DFT results

formula  space group  case  functional  work function [eV]
TiW2(001) surface  I4/mmm  9.5 Å thick film  GGA-PBEsol  4.2
Ta8Nb5  P-1  (100) surface, 10.5 Å film  r²SCAN  4.1